First-principles data

Calculations on TlBa2YCu2O7 (P4/mmm, tetragonal) with r2SCAN+rVV10 yield a net spin moment of 0.0 μB/atom.
With DFT (r2SCAN), we obtain for Zr5Pb3P (P63/mcm) a net spin moment of 0.0 μB/atom.
With DFT (r2SCAN), we obtain for scheelite-type KIO4 a net spin moment of 0.0 μB/atom.
Calculations on PtHf2Se6 (P-3m1, trigonal) with r2SCAN+D4 yield a net spin moment of 0.0 μB/atom.